Formula, Symmetry, System, Theory, Calculated smallest direct gap [eV], expt.
beryllium telluride (BeTe), "P4_2/mnm, tetragonal", pressure: 4 GPa, DFT-r2SCAN, 2.397, BeTe (F-43m) at ambient pressure: smallest direct gap 4.1 eV (298 K)